DFT results

r²SCAN predicts that 1/2[1-10](111) slip in gallium(III) phosphide (GaP) in F-43m (shuffle set, free-electron concentration of 2×10²⁰ cm⁻³) has a magnitude of the slip displacement vector of 3.855 Å.

r²SCAN gives 1/6[11-2](111) slip in copper (Cu) in Fm-3m (generalized planar fault energy path for twinning, starting from an existing ISF, slip on the adjacent plane) a magnitude of the slip displacement vector of 1.460 Å.

r²SCAN predicts that [1-10](112) slip in tantalum trialuminide (TaAl<sub>3</sub>) in I4/mmm (d = 2.29 Å between the atomic planes on either side of the cut) has a magnitude of the slip displacement vector of 5.424 Å.

r²SCAN gives 1/3[2-1-10](01-10) slip in molybdenum monophosphide (MoP) in P-6m2 a magnitude of the slip displacement vector of 3.236 Å.

r²SCAN predicts that [0001](10-10) slip in indium(III) phosphide (InP) in P6<sub>3</sub>mc (d = 2.41 Å between the atomic planes on either side of the cut) has a magnitude of the slip displacement vector of 6.846 Å.

r²SCAN gives slip by 1/2[1-11] on (110) in W in Im-3m (under 3% compressive strain along the plane's normal, counting the work against that constant stress) a magnitude of the slip displacement vector of 2.744 Å.

r²SCAN gives slip by 1/2[110] on (001) in ZrC in Fm-3m a magnitude of the slip displacement vector of 3.332 Å.

r²SCAN predicts that [10-1](101) slip in elemental tin (Sn) in I4<sub>1</sub>/amd has a magnitude of the slip displacement vector of 6.693 Å.